| Formula | Symmetry | Theory | Result |
|---|---|---|---|
| Te3Se | P3121 | r²SCAN+rVV10 | computed band gap 0.5 eV |
| Ta2Ca4O9 | P-3c1 | DFT (r2SCAN) | mean atomic volume 13 Å3/atom |
| Ta4Cu2O11 | C2/c | r²SCAN+U | K0 205 GPa |
| GaInAu | R-3m | DFT (r2SCAN) | mass density 9.89 g/cc; formation energy ΔEcp relative to the most competing phases 23 meV per atom; cohesive energy (E_coh) 3.13 eV per atom; N(EF) 0.32 per eV per atom |
| Mn6WO12 | R-3 | DFT (r2SCAN) | K0 176 GPa |
| SnIn4Na16Te12 | I23 | r²SCAN with the gap of HSE06, with independent particles | extinction coefficient κ of the film at a wavelength of 248 nm 1.79; n_film(248 nm) 2.51 |
| (01-12) Sr4ONH2 surface | R-3m | r²SCAN+rVV10 | vacuum work function 2.8 eV |
| K2HfReO6 | R-3m | r²SCAN+rVV10 | net transport spin polarization along the majority-spin direction 100 %; rms Fermi velocity 2.36 10⁵ m/s; minimum plasma frequency over all directions 0.56 eV; ρλ 78.0 10⁻¹⁶ Ω m²; best-axis ρλ product 58.2 10⁻¹⁶ Ω m²; ρ × λ (worst-case axis) 243.1 10⁻¹⁶ Ω m² |